a regular Si-Si bond with added 2 H near the interface of SiO2 on relaxed Si0.25Ge0.75(001) (z = 0.7 Å into Si0.25Ge0.75, with z = 0 at interface 2) was studied in r2SCAN (remark: one site in one model; not checked against measurements), where its binding energy (positive if bound) relative to 2 separate atoms of interstitial H 8.6 Å into the Si0.25Ge0.75 (Fermi level at the VBM of Si0.25Ge0.75) equals 2.70 eV, its binding energy (positive if bound) relative to 2 separate atoms of interstitial H 8.6 Å into the Si0.25Ge0.75 (Fermi level at mid-gap of Si0.25Ge0.75) equals 2.90 eV and its binding energy (positive if bound) relative to 2 separate atoms of interstitial H 8.6 Å into the Si0.25Ge0.75 (Fermi level at the CBM of Si0.25Ge0.75) equals 2.42 eV.